Calculated properties

| Formula | Space group | System | Theory | Net spin moment of the cell [μB] | Largest spin moment on one atom [μB] |
|---|---|---|---|---|---|
| Y2VPO8 | I-4m2 | F substituting for O (next to 1 P), 1 in 24 | r²SCAN | 1 | 0.680 |
| Ba2Bi2Se5 | No. 164 | arsenic substituting for selenium (next to 3 Bi), 1 out of 20 | SCAN | 0.998 | 0.272 |